Simulation summary

formula  space group  theory  zz component of the Rh electric-field-gradient tensor in its principal axis system [×10²¹ V/m²]  EFG asymmetry parameter η at the Rh site
Cu₃RhHf₈  P4/mmm  r²SCAN  -1.44  0.00